Computed values

r2SCAN+U run on Li5Fe5Cr2O12 in No. 5 finished: lowest optical phonon frequency = 116 cm⁻¹
r2SCAN+U run on HfVO4 in No. 12 finished: lowest optical phonon frequency = 85 cm⁻¹